Calculated properties

Q: What does HSE06 on r2SCAN geometries give for a Zn atom (bonded to 5 O; 3.42 Å from the defect) at an O vacancy (charge 0; the missing O was bonded to 1 In and 2 Zn; nearest metals Zn at 1.9 Å, In at 1.9 Å, Zn at 2.3 Å, Ga at 2.8 Å and Ga at 3.0 Å) in am-InGaZnO₄ (remark: such values missed their lab check; a learned potential made the glass; the sign means little, as η is near 1)?
A: The C_Q(⁶⁷Zn) is -24.9 MHz.

Task: estimate the LAK on r2SCAN geometries result for a Ga atom (bonded to 4 O at 1.83 to 1.85 Å) in a-In–Ga–Zn–O with cation ratio In:Ga:Zn = 1:2:1 (defect-free quenched configuration #1) (remark: such values missed their lab check; a learned potential made the glass).
Answer: ⁷¹Ga quadrupole coupling constant (C_Q) 11.0 MHz